Computed values

We ran PBE+D3(BJ) on NaBiS2 in P4/mmm and found that its energy of formation is -0.81 eV per atom.

We ran GGA-PBE on O4RuW in Cmmm, no. 65 and found that its energy of formation is -1.52 eV per atom.

When V4AlTe8 in F-43m is calculated with optB88-vdW (remark: doubtful: it includes the strain energy of another functional's geometry), the energy of formation is -0.38 eV per atom.

We ran LDA on SnGeO4 in Pnc2 (remark: doubtful: it includes the strain energy of another functional's geometry) and found that its energy of formation is -1.98 eV per atom.

We ran rev-vdW-DF2 on Mo2N4NbTi in Pmmm, no. 47 (remark: doubtful: it includes the strain energy of another functional's geometry) and found that its energy of formation is -0.91 eV per atom.

When Sr3GaNbO7 in I4mm is calculated with SevenNet-l3i5 (machine-learned potential), the energy of formation is -2.64 eV per atom.

We ran GGA-PBE on HoSi8V4 in I4/mmm, no. 139 and found that its energy of formation is -0.34 eV per atom.

We ran PET-MAD-S 1.6 (machine-learned potential) on CsTlPtCl3Br3 in R3m and found that its energy of formation is -1.18 eV per atom.

When CrIrSi in Pnma, no. 62 is calculated with GGA-PBE, the energy of formation is -0.50 eV per atom.

When CaCu3Mn4O12 in Im-3 is calculated with PBE+U, the energy of formation is -1.73 eV per atom.

When Co3Cu3FeNb in P-4m2, no. 115 is calculated with SevenNet-l3i5 (machine-learned potential), the energy of formation is 0.04 eV per atom.

We ran GGA-PBEsol on Al6AsP5 in Cm, no. 8 and found that its energy of formation is -0.55 eV per atom.

We ran MACE-MPA-0 (machine-learned potential) on HfO6RuSr2 in P4/mmm, no. 123 (remark: not the ground state) and found that its energy of formation is -2.70 eV per atom.

When BGa4InN6 in Cm, no. 8 is calculated with revPBE (remark: doubtful: it includes the strain energy of another functional's geometry), the energy of formation is -0.27 eV per atom.

When CdTe is calculated with PBE+D3(BJ) (remark: doubtful: it includes the strain energy of another functional's geometry), the energy of formation is -0.33 eV per atom. Experiment gives it a formation enthalpy of -100.8 kJ/mol (cubic, 298 K).

We ran revPBE on FeO2Pb in P4/mmm, no. 123 (remark: doubtful: it includes the strain energy of another functional's geometry) and found that its energy of formation is -0.84 eV per atom.

When ZrSnS2Se2 in Pm is calculated with PET-MAD-S 1.6 (machine-learned potential) (remark: doubtful: it includes the strain energy of another functional's geometry), the energy of formation is -1.04 eV per atom.

When C4PbSnTa4 in P3m1, no. 156 is calculated with GGA-PBEsol, the energy of formation is 0.20 eV per atom.

When Al2Co3Rh3 in P-6m2, no. 187 is calculated with GGA-PBEsol, the energy of formation is -0.27 eV per atom.

We ran revPBE on TiBiFe2O6 in R3 (remark: doubtful: it includes the strain energy of another functional's geometry) and found that its energy of formation is -1.48 eV per atom.

We ran SevenNet-l3i5+D3(BJ) (machine-learned potential) on FH2La in P6/mmm, no. 191 and found that its energy of formation is -1.71 eV per atom.

When Pt7Si4 in P-6m2, no. 187 is calculated with MACE-MPA-0 (machine-learned potential), the energy of formation is -0.44 eV per atom.

We ran GGA-PBE on CdMnTe2 in R3m (remark: not the ground state) and found that its energy of formation is -0.25 eV per atom.

When As2Ga3Sb in P3m1, no. 156 is calculated with GGA-PBEsol, the energy of formation is -0.22 eV per atom.